Within DFT-r2SCAN, BaAg2O2 in I41/amd is found to have a highest polar longitudinal frequency of 570 cm-1. Ca6 N2 Te3 in R3̄c was studied in r2SCAN and r2SCAN+rVV10, where its highest polar longitudinal frequency equals 526 cm-1. V2O5 in Pbam was studied in DFT-r2SCAN, where its highest polar longitudinal frequency equals 1051 cm-1. Within r2SCAN+U and HSE06, F1 Mn1 O3 Ta1 in P1̄ is found to have a highest polar longitudinal frequency of 1009 cm-1. Ag1 F5 Zn1 in P1̄ was studied in DFT-r2SCAN, where its highest polar longitudinal frequency equals 611 cm-1. Within DFT-r2SCAN, Au1 Ge4 Rb3 in Pmmn is found to have a highest polar longitudinal frequency of 264 cm-1. Within DFT-r2SCAN, Ba1 C2 Ni1 in Amm2 is found to have a highest polar longitudinal frequency of 1526 cm-1. Within r2SCAN+U and HSE06, Mo2 Ni3 O11 Te1 in C2/m is found to have a highest polar longitudinal frequency of 984 cm-1. Within r2SCAN and r2SCAN+rVV10, C₄H₄AgF₄N₂NbO in Cmce is found to have a highest polar longitudinal frequency of 3235 cm-1. Within DFT-r2SCAN, KCa2(HPO4)(H2PO4)3·2H2O in P1 is found to have a highest polar longitudinal frequency of 3624 cm-1. Within DFT-r2SCAN, O6 Sc1 Y3 in R3̄ is found to have a highest polar longitudinal frequency of 652 cm-1. Ga2 O12 Se3 in R3̄ was studied in DFT-r2SCAN, where its highest polar longitudinal frequency equals 1009 cm-1.